Simulation summary

crystal	space group	case	method	remark	result
Cu	Fm3̄m, cubic	Pt impurity on the (111) surface, unreconstructed, with the A step (close-packed, with a square microfacet), on the vicinal (557) surface with terraces 12.4 Å wide, one Pt per 7.6 Å of step, with Pt in place of a top-layer Cu atom at the step's foot	DFT-PBEsol	-	vertical position with respect to the bulk-terminated step edge (positive upward) -1.97 angstrom; Δx from the unrelaxed step edge (+x towards the lower terrace) 1.52 angstrom; shortest Pt-Cu interatomic distance 2.52 angstrom
reaction Ir(cod)(Cp)* → Ir(cyclo[CCH2CH2CHCHCH2CH2CH])(Cp)* + H* on Ir(111) precovered with 7.4 O per nm²	-	1.61 nm² cell, cod: 1,5-cyclooctadiene	optB88-vdW//rev-vdW-DF2	the same calculation in rev-vdW-DF2 missed its lab check on clean surfaces' barriers; the barrier may be too high, as the path starts above the reactants' lowest state	ETS − EIS, with the adsorbed reactant as initial state 1.52 eV; coverage-induced shift of the transition-state energy from its clean-surface value, both relative to the gas phase 0.52 eV
amorphous ternary oxide containing indium and zinc in a mole ratio of 1 to 5	-	In atom (neighbours O at 2.02, 2.08, 2.20, 2.24, 2.26 and 2.49 Å; nearest metal Zn at 2.85 Å; 2.74 Å from the defect) at interstitial H (charge +1; as a hydroxyl; nearest metals Zn at 2.4 Å, Zn at 2.4 Å, Zn at 2.6 Å, Zn at 2.6 Å and In at 2.7 Å)	LAK ΔSCF on r2SCAN geometries	not checked against measurements; a learned potential made the glass; without the cell's charged background, about 0.2 eV higher per unit of positive charge	In 3d BE shift vs. mean In BE of the defect-free film -0.16 eV
Ru(0001) with 1 ML of H in fcc sites	-	In atom (in a molecule with no bond to the surface; bonded to 3 C) of intact adsorbed InMe3, coverage 0.99 per nm²	PBEsol ΔSCF on r2SCAN+rVV10 geometries	its lab check passed, but had no case like this; its calibration, in a metal, may not carry over; a charge-transfer final state, so the main line may lie higher	In 3d5/2 core-level binding energy (CLBE, Fermi-level reference, aligned to one measured peak) 443.44 eV
a 5-atom Pd cluster on θ-TaN(0001), with a full layer of NH in the places of the next N	-	lowest heaped or upright form	DFT-PBEsol	an idealized termination	r_min(Pd-Pd) within the cluster 2.54 angstrom; d_min(H_surf) 2.01 angstrom; cluster charge by Bader (QTAIM) partitioning 0.01 e; sum of the Hirshfeld spin moments of the cluster atoms 0.6 μ_B; cluster adhesion energy referenced to the unrelaxed gas-phase cluster in its supported shape (positive means bound) 2.05 eV
alpha-Al₂O₃	R3̄c, rhombohedral	C-Zr pair (C_Al–Zr_Al), charge +1, spin 1/2, about C3 symmetry, nucleus: C with 3 O at 1.39 Å, part of the defect and with the most spin	hybrid DFT (HSE06)	this charge is never the stable one	principal ¹³C hyperfine coupling constant of smallest magnitude 419 MHz; ¹³C hyperfine tensor eigenvalue with the second-largest absolute value 419 MHz; ¹³C hyperfine tensor eigenvalue with the largest absolute value 646 MHz; core spin-polarisation contribution to the ¹³C Fermi contact term -79.1 MHz
OH-terminated m-HfO₂(1̄11) (terminal OH: 2.3 nm⁻², bridging OH: 2.3 nm⁻²)	-	Co atom (bonded to 5 C and Co; one of 2 alike) of intact adsorbed dicobalt hexacarbonyl tert-butylacetylene, coverage 0.76 per nm²	r2SCAN on r2SCAN+rVV10 geometries	less sure, as electrons probably drifted into a level that the hole pulls down	Bader charge of Co with the core hole (hole charge included) 0.40 e; Bader electrons gained by the adsorbate upon core-hole creation (overestimates the charge transfer) 0.15
gaseous InMe2(OH)	-	name: hydroxodimethylindium	binary-encounter-Bethe (BEB) theory on G0W0 levels//ωB97X-D3(BJ)	not checked against measurements	electron-impact ionization rate constant (Maxwellian EEDF, Te = 2 eV) 3e-16 m³/s; electron-impact ionization rate constant (Maxwellian EEDF, Te = 3 eV) 2.5e-15 m³/s; electron-impact ionization rate constant (Maxwellian EEDF, Te = 5 eV) 1.7e-14 m³/s; electron-impact ionization rate constant (Maxwellian EEDF, Te = 10 eV) 8.7e-14 m³/s
bare MgO(100)	-	C atom (bonded to H, O and 2 C) of intact adsorbed AlMe2(OiPr), coverage 0.71 per nm²	r2SCAN+rVV10	-	bonded C–H distance 1.10 angstrom; bonded C–O distance 1.41 angstrom; bond length d(C-C) 1.52 angstrom; z − z(top heavy atom of the adsorbate-free surface) 3.3 angstrom
GaN	-	Li-Si pair (Li_Ga–Si_Ga), in its lowest form at each charge	DFT (r2SCAN)	not checked against measurements	lowest principal value of the defect elastic dipole, q = +1, Fermi energy at the valence-band maximum (expansion positive) -9.2 eV; middle principal elastic dipole moment at charge +1, Fermi level at VBM (sign convention: positive expands the crystal) -5.7 eV; maximum principal elastic dipole, charge +1, EF − E_VBM = 0 (positive for expansion) 0.4 eV
Ni	Fm3̄m, cubic	Br–vacancy complex, ferromagnetic, Br next to 12 Ni, including the vacancy's formation, Br taken from Br2 gas	RPBE	not checked against measurements	dissolution energy neglecting zero-point vibrations 2.75 eV; E_sol (with ZPE) 2.76 eV
sixth intermediate in the aqueous cleavage of the Si-O bond of Si(NH2)2(OH)-OSiH3 (a cluster model of silicon oxynitride) by H3PO4 with H3O⁺	-	3 further explicit waters, etchant at 1 mol/L, its parts already together, associative path; at this point: adduct	ωB97M-V/SMD//B3LYP-D4	-	bond order (Wiberg) of the Si–O linkage to the departing fragment 0.56; IAO charge on the central Si atom 1.79 e; IAO partial charge of the leaving oxygen atom -1.01 e
zinc-blende ZnS	F-43m	Sn on Zn's site, charge 0, atom: Zn with 4 S at 2.33 to 2.34 Å, 4.1 Å from the defect	PBEsol ΔSCF on r2SCAN geometries	such values missed their lab check, which had only other elements	Zn 2p binding energy shift with respect to the pristine bulk 0.04 eV
α-quartz SiO₂	P3₂21, trigonal	C-Zr pair (C_Si–Zr_Si), in its lowest form at each charge	DFT (r2SCAN)	the supercell may bias an open shell's anisotropy; not checked against measurements	slope of defect formation energy vs. (001) biaxial tensile strain, charge state +1, Fermi level at VBM -95 meV/%; strain derivative of the defect formation energy for uniaxial stress along [100] (tensile strain positive), charge state +1, EF at the VBM, minimum over defect orientations -55 meV/%; maximum strain derivative of the defect formation energy over orientations, uniaxial tension along [100], charge state +1, Fermi level at the VBM -21 meV/%
H interstitial defect in amorphous SnO₂	-	156-atom sample no. 1	HSE06 (relaxed in HSE06)	a learned potential made the glass; not checked against measurements; the RPA puts such levels lower in energy	E_CBM − ε(+1/-1) for the lowest-energy site at each q (hydride only at q = -1) -1.25 eV; trap depth below EC of the (+1/-1) level, with the energetically preferred site taken for each charge -0.53 eV
RuAl	Pm3̄m, cubic	Sb diffusion via vacancies, on Al's site, paired with a vacancy of Al	DFT (r2SCAN)	a structure wasn't relaxed in its final electronic state	QB(Sb, TS) from Bader charge analysis 0.66 e; Sb magnetic moment at the saddle point 0 μ_B; transition-state relaxation volume 8.2 Å3; d_min(Sb-Ru) at the TS 2.42 angstrom
Cd atom inserted into amorphous Si₃N₄	-	Fermi level at mid-gap	DFT (r2SCAN)	not checked against measurements; a learned potential made the glass; no lower charge was tried; the guest binds to a flaw of the glass in some cells	q of the most stable charge state 0.00 e
amorphous In-Zn oxide (In:Zn = 1:2)	-	H atom (neighbours Zn at 1.68 Å (which has 3 O), In at 1.86 Å (4 O), Zn at 1.99 Å (4 O); nearest O at 2.46 and 2.50 Å) at an O vacancy holding two H (charge +2; as one H on metal and a hydroxyl; the missing O was bonded to 1 In and 3 Zn; nearest metals Zn at 1.7 Å, In at 1.9 Å, Zn at 2.2 Å, Zn at 2.7 Å and In at 3.3 Å)	LAK on r2SCAN geometries	such values missed their lab check, which had only other elements; a learned potential made the glass; the sign means little, as η is near 1	NQCC C_Q for ²H 0.051 MHz; asymmetry parameter η of the electric field gradient tensor 0.98
rhombohedral perovskite LaAlO₃	-	P in an interstitial position (Pᵢ)	DFT (r2SCAN)	-	P–O nearest-neighbour bond length for charge +5 1.51 angstrom; P–O nearest-neighbour bond length for charge +3 1.58 angstrom; P–O nearest-neighbour bond length for charge +1 1.77 angstrom; P–O nearest-neighbour bond length for charge -1 1.64 angstrom
AlCl* → Al* + Cl* on Al-terminated NiAl(100)	-	-	harmonic transition-state theory on rev-vdW-DF2	this method missed its lab check on barriers	base-10 logarithm of the forward reaction rate constant in s⁻¹ at 200 °C 7.3; base-10 logarithm of the forward reaction rate constant in s⁻¹ at 300 °C 8.2; base-10 logarithm of the forward reaction rate constant in s⁻¹ at 400 °C 8.8; 300 °C reverse rate constant per site at unit coverages, log10(k/s⁻¹) 5.9; log10 of the reactive sticking probability at 300 °C 0.0
fluorinated bixbyite Y₂O₃(111) surface (3.1 bridging F/nm²)	-	surface O atom (bonded to H and 3 Y; 0.6 Å below the adsorbate-free surface's top heavy atom) beside reacted acetylacetone (enol) (split into C5H7O2 (on Y) and H (on O)), coverage 0.52 per nm²	r2SCAN ΔSCF on r2SCAN+rVV10 geometries	its lab check passed, but had no case like this; other products may be lower	BE(O 1s) relative to E_vac of the surface prior to adsorption (single-line experimental calibration) 536.43 eV; oxygen 1s core-electron binding energy shift (ΔCEBE) from the same level in the substrate 2.46 eV; O 1s core-level shift excluding final-state screening, relative to the same line of the substrate 1.28 eV; final-state relaxation term in BE(O 1s) − BE(substrate O 1s) 1.18 eV
Ge	-	In-vacancy complex (In_Ge–V_Ge), net spin 1 μB at charge -2 and 0 μB at charge -3	HISS	it has rearranged away from the named sites; such values missed their lab check	free-to-bound emission linewidth at 0 K (electron capture in charge state -2) 0.06 eV; FWHM at 0 K of the luminescence from hole capture by a centre of charge -3 0.05 eV
the reaction TiCpCl3* + H* → TiCpCl2* + HCl* on N/Ti-terminated TiN(100)	-	-	harmonic transition-state theory on rev-vdW-DF2	this method missed its lab check on barriers; an adsorbed state has a lower form, perhaps behind a barrier; only an estimate, as no saddle converged; a reactant or product has no intact minimum	log10 k_fwd (s⁻¹ per site, unit coverages) at 200 °C 4.3; log10 k_fwd (s⁻¹ per site, unit coverages) at 300 °C 5.7; log10 k_fwd (s⁻¹ per site, unit coverages) at 400 °C 6.6
amorphous In-Ga-Zn-O (In:Ga:Zn = 1:2:1)	-	O atom (bonded to 3 Ga; 3.82 Å from the defect) at interstitial H (charge +1; as a hydroxyl; nearest metals Ga at 2.5 Å, Ga at 2.5 Å, Zn at 2.9 Å, In at 3.0 Å and In at 4.0 Å)	LAK on r2SCAN geometries	such values missed their lab check; a learned potential made the glass; includes a lasting rearrangement of the glass	C_Q (e²qQ/h) of ¹⁷O 5.23 MHz